When ScMn5 (space group F-43m) is calculated with WC (remark: not the ground state), the electronic density of states near the Fermi level (within about 0.2 eV) is 2.198 states/eV per atom, the spin polarization around the Fermi energy is -61.04 % and the largest atomic spin magnetic moment is 3.983 μB.
When Zr₆Ge₂Al (space group P6̄2m, #189) is calculated with r2SCAN, the electronic density of states near the Fermi level (within about 0.2 eV) is 0.980 states/eV per atom.
We ran r2SCAN on Cu₂ZnSiS₂Te₂ (space group C2, #5) ((001)-plane biaxial strain: -1.5%) and found that its total energy per atom referenced to zero strain is 3.420 meV/atom and its average in-plane normal stress (+ tensile, − compressive) is -1.695 GPa.
When PbAlBHfSe6 (space group R3) is calculated with LAK (remark: doubtful: the cell and its end members may not have kept one structure), the E_mix (ref. PbB₂HfSe₆ and PbAl₂HfSe₆, both R3̄) is 47.12 meV/atom.
We ran PBEsol on In₄Ga₂P₅As (space group P3m1, #156) and found that its incompressibility is 68 GPa.
When Zr₂TiVN₄ (space group P3m1, #156) is calculated with PET-OMat-S (machine-learned potential), the incompressibility is 242 GPa.
We ran PBEsol on Au₂HgGeTeSSe₂ (space group P1, #1) (lattice parameters set to Ag₂HgGeTeSSe₂ values) and found that its mean NN distance is 2.436 Å and its mean distance d_avg of the 4 nearest atoms from the Au site is 2.700 Å.
When Pb2Fe2OS2F2 (space group I4/mmm) (at 2 GPa) is calculated with r2SCAN+rVV10, the largest atomic spin magnetic moment is 3.525 μB.
When WAs2 (space group C2/m) (+3% uniaxial strain along [010]) is calculated with PET-OMat-S (machine-learned potential), the cell volume per atom is 17.6 A^3/atom.
We ran HSEsol on Ti4WCo3 (space group P4/mmm) and found that its lowest Γ-point phonon frequency excluding acoustic modes (imaginary reported as negative) is 75.70 cm-1.
We ran PBEsol on Ga₄Te₅S (space group Cm, #8) and found that its heat of formation is -0.32 eV per atom.
When CoPdCu2N (space group P4/mmm) is calculated with PBEsol, the cell volume per atom is 10.9 A^3/atom.